First-principles data

compound & symmetry & system & measured & theory & remark & static permittivity \\
\hline
RbAg2PS4 & No. 121 & at the lattice parameters of KAg2PS4 & - & PBEsol & - & 9.6 \\
delafossite CuInO2 & - & -1.5% [1-100] uniaxial strain & - & PBEsol & doubtful & 8.7 \\
KSbTe2 & No. 160 & - & - & PBEsol & doubtful & 35.5 \\
RbLiHfF6 & P312 & - & - & PBEsol & - & 5.7 \\
GaAl2PAs2 & No. 44 & -3% (100) biaxial strain & - & PBEsol & - & 11.9 \\
H-type La2Si2O7 & No. 2 & - & - & r2SCAN & - & 14.0 \\
Zn2InPN4 & I-4 & - & - & PBEsol & - & 11.3 \\
Y2O2Te & No. 139 & -1% (110) biaxial strain & - & PBEsol & - & 21.1 \\
LiBi4Nb3O14 & No. 15 & - & - & PBEsol & - & 89.5 \\
MgSnCl6 & No. 149 & - & - & PBEsol & - & 9.1 \\
ordered AlP0.5As0.5 & No. 31 & -1.2% [010] uniaxial strain & - & PBEsol & - & 11.1 \\
CaCd2P2 & No. 164 & -2% (0001) biaxial strain & - & PBEsol & doubtful & 20.9 \\
Ag3VS3Te & No. 160 & - & - & PBEsol & doubtful & 7.7 \\
hexagonal CdS & - & +2% (10-10) biaxial strain & unstrained CdS (wurtzite, P63mc): static permittivity = 9.12 (one of two values listed) & PBEsol & doubtful & 10.0 \\
ZrTiNi2Si2 & No. 115 & - & - & PBEsol & doubtful & 27.4 \\
TiSiO4 & No. 65 & at the lattice parameters of GeSiO4 & Ti0.5Si0.5O2 (alloy): static permittivity = 23 (sol-gel film calcined at 600 C, 0.5 kHz to 13 MHz, approximate) & r2SCAN & - & 32.4 \\
RbO4Cl & No. 137 & - & - & PBEsol & - & 5.4 \\
BaCaPBr & R-3m & - & - & PBEsol & - & 11.6 \\
MgY2SiN4 & No. 121 & - & - & PBEsol & - & 12.6 \\
Na2UO4 & Pbam & +1.5% shear strain between [010] and [100] & - & PBEsol & - & 10.8 \\
Ga4AlBP6 & No. 156 & - & - & PBEsol & doubtful & 12.1 \\
La3NbO7 & No. 62 & - & - & r2SCAN & - & 31.8 \\
ordered In0.25Al0.75P & No. 38 & -1% (100) biaxial strain & - & PBEsol & - & 11.2 \\
YS2 & No. 12 & - & - & PBEsol & - & 12.0 \\